DFT results

Zr3Ta2Ti3Si8 (space group No. 6), neutral missing Zr atom (site 1 of 3), 32-atom cell, from the pure elements / GAM (remark: doubtful: it includes the strain energy of another functional's geometry) / formation energy: 5.3 eV
Sc3InAl2N6 (space group No. 8), neutral Al-on-Sc antisite defect (site 3 of 3), 36-atom cell, from the pure elements / LAK (remark: doubtful: it includes the strain energy of another functional's geometry) / formation energy: 2.0 eV
Cu3Zn (space group C2/m), neutral Cu vacancy (site 2 of 3), 32-atom cell, Zn-rich / r2SCAN+D3(BJ)-ATM / formation energy: 0.9 eV
SrRh6SiAs3 (space group No. 187), neutral Si-on-As antisite defect, 33-atom cell, from the pure elements / HSE06 (remark: doubtful: it includes the strain energy of another functional's geometry) / formation energy: -0.4 eV
InGa3P3As (space group Amm2), neutral P-on-In antisite, 32-atom cell, from the pure elements / HSE06 (remark: doubtful: it includes the strain energy of another functional's geometry) / formation energy: 2.8 eV
Ga3Al5P6As2 (space group Pm), neutral As-on-P antisite (site 1 of 6), 32-atom cell, from the pure elements / r2SCAN+D3(BJ) (remark: doubtful: it includes the strain energy of another functional's geometry) / formation energy: 0.2 eV
HfZr2MoC4 (space group No. 160), neutral missing Hf atom, 32-atom cell, from the pure elements / r2SCAN-L (remark: doubtful: it includes the strain energy of another functional's geometry) / formation energy: 7.5 eV
Zr2Zn3Ga3 (space group Pmmm), neutral Ga vacancy (next to 2 Ga, 6 Zn and 4 Zr), 32-atom cell, from the pure elements / r2SCAN+SOC (remark: doubtful: it includes the strain energy of another functional's geometry) / formation energy: 2.1 eV
Ga4Al4As7Sb (space group No. 8), neutral missing As atom (site 7 of 7), 32-atom cell, from the pure elements / SCAN+rVV10 (remark: doubtful: it includes the strain energy of another functional's geometry) / formation energy: 3.9 eV
Cd3Zn5Te8 (space group R3m), neutral Cd-on-Zn antisite (site 5 of 5), 48-atom cell, from the pure elements / PET-OMat-S+D3(BJ) (machine-learned potential) / formation energy: 0.0 eV
FePtCu2 (space group I-4m2), neutral Fe vacancy, 32-atom cell, from the pure elements / r²SCAN / formation energy: 1.0 eV
Sn3GeO8 (space group No. 71), neutral Ge-on-Sn antisite defect (site 1 of 2), 24-atom cell, from the pure elements / SCAN (remark: doubtful: it includes the strain energy of another functional's geometry) / formation energy: 0.8 eV